ScPSe2S2 (space group No. 2) by r2SCAN+rVV10 => NN P–S separation 2.01 Å, NN P–Se separation 2.21 Å, NN Sc–S separation 2.55 Å
Tutton salt (NH4)2Fe(SO4)2·6H2O by r2SCAN+U+rVV10 => NN H–O separation 0.98 Å, NN N–H separation 1.02 Å, NN S–O separation 1.47 Å, NN Fe–O separation 2.10 Å